DFT results

InGaN2 [I-42d], (110) surface, 5.1 Å film
functional: GGA-PBE
mean distance to the nearest neighbour: 1.953 Å
distance between the film's outermost nuclei: 3.735 Å
shortest distance between two atoms: 1.867 Å

Sn4C3Ge [R3m], (11-20) surface, 7.5 Å film
functional: GGA-PBE
mean distance to the nearest neighbour: 2.227 Å
distance between the film's outermost nuclei: 7.443 Å
shortest distance between two atoms: 2.126 Å